Calculated properties

| Compound | System | Method | Remark | Result |
|---|---|---|---|---|
| unsupported (111) nanosheet comprising 6 cationic layers of orthorhombic Pca21-ZrO₂ | polar axis c, with 1 × (OH⁻ added on the positive face and H⁺ added on the negative face), doped with 2 N for O and 1 O vacancy per 46 Å² cell, dopants in the middle layers | r2SCAN+rVV10 | not checked against measurements; the doped film is only metastable; sensitive to the arrangement of H; its sign can depend on which middle layer the dopants took | change on doping in the vacuum-level step (polarization's positive face minus polarization's negative face) 0.18 eV |
| freestanding (101)-oriented tetragonal HfO₂ (P42/nmc) thin film with a thickness of 6 cation layers | indexed on a 3.6 × 3.6 × 5.2 Å cell, with 2 H2O taken up on each face, doped with 1 Al for Hf and 1 interstitial H per 45 Å² cell, dopants in the middle layers | r2SCAN+rVV10 | not checked against measurements; the doped film is only metastable; sensitive to the arrangement of H; its sign can depend on which middle layer the dopants took | change on doping in the vacuum-level step (face with the higher vacuum level before doping minus face with the lower vacuum level before doping) 0.20 eV |
| a free-standing (101) film of 6 cation layers cut from tetragonal (P42/nmc) ZrO2 | indexed on a 3.6 × 3.6 × 5.2 Å cell, with 2 H2O taken up on each face, doped with 2 Y for Zr and 1 O vacancy per 45 Å² cell, dopants in the outermost cation layer | LDA on r2SCAN+rVV10 geometries | not checked against measurements; sensitive to the arrangement of H | change on doping in the vacuum-level step (face near the dopants minus far face) -1.13 eV |
| unsupported (001) nanosheet comprising 6 cationic layers of orthorhombic Pca21-Hf₀.₅Zr₀.₅O₂ | polar axis c, Hf and Zr in alternate planes, 1×2 cell, with 2 × (OH⁻ added on the positive face and H⁺ added on the negative face), doped with 1 Y for Hf and 1 interstitial H per 53 Å² cell, dopants in the outermost cation layer at the polarization's positive face | LDA on r2SCAN+rVV10 geometries | not checked against measurements; includes a lasting rearrangement of the host; sensitive to the arrangement of H | change on doping in the vacuum-level step (polarization's positive face minus polarization's negative face) -0.54 eV |
| isolated slab with 6 metal-atom layers built from bulk P21/c HfO₂ in the (1̄11) orientation | with 2 H2O taken up on each face, doped with 2 Y for Hf and 1 O vacancy per 44 Å² cell, dopants in the outermost cation layer | r2SCAN on r2SCAN+rVV10 geometries | not checked against measurements; includes a lasting rearrangement of the host; sensitive to the arrangement of H | change on doping in the vacuum-level step (face near the dopants minus far face) -0.43 eV |
| unsupported (001) nanosheet comprising 6 cationic layers of orthorhombic Pca21-Hf₀.₅Zr₀.₅O₂ | polar axis c, Hf and Zr in alternate planes, 1×2 cell, with 2 × (OH⁻ added on the positive face and H⁺ added on the negative face), doped with 2 Nd for Hf and 1 O vacancy per 53 Å² cell, dopants in the outermost cation layer at the polarization's negative face | PBEsol on r2SCAN+rVV10 geometries | not checked against measurements; sensitive to the arrangement of H | change on doping in the vacuum-level step (polarization's positive face minus polarization's negative face) 0.38 eV |